Within transition-state theory on rev-vdW-DF2//r2SCAN+rVV10, the reaction [C5H4N]* + HfCl4 → Cl* + [C5H4N]HfCl3* at a full inhibitor layer of pyridine (bound by pyridine → C5H4N* + ½ H2; 4.6 per nm²) on bare Mo(110) (1.54 nm² cell, gas at 10 Pa) (remark: not checked against measurements; with estimated vibrations) is found to have an Arrhenius activation energy of the surface reaction starting from the adsorbed state at 250 °C of 0.84 eV, a log k (base 10, k in s⁻¹) for the surface reaction from the adsorbed state at 250 °C of 5.0, a log10 of the reverse rate constant in s⁻¹ at 250 °C of 5.2 and a log10(forward TOF / s⁻¹) at 250 °C, without the back reaction of -6.1. The reaction O-H* + Hf(OiPr)4 → O-Hf(OiPr)3* + iPrOH (Hf(OiPr)4 = tetraisopropoxohafnium) on amorphous SiO2 with 4.1 OH per 100 Å² of surface (1.45 nm² supercell, gas pressure 10 Pa) was studied in transition-state theory on rev-vdW-DF2//r2SCAN+rVV10 (remark: this method missed its lab check on sticking probabilities; a lower path may exist; one patch of a glass that a learned potential made; the slab has a lower form), where its Arrhenius activation energy of the surface reaction starting from the adsorbed state at 250 °C equals 0.28 eV, its log k (base 10, k in s⁻¹) for the surface reaction from the adsorbed state at 250 °C equals 9.5, its log10 of the reverse rate constant in s⁻¹ at 250 °C equals 5.8 and its log10 of the reaction probability at 250 °C equals 0.0.